Sr2Ir (space group Fm-3m) by LDA → volume 29.1 Å³ per atom
ordered BaLaAs0.5P0.5 (space group Imma) by r2SCAN → volume 32.7 Å³ per atom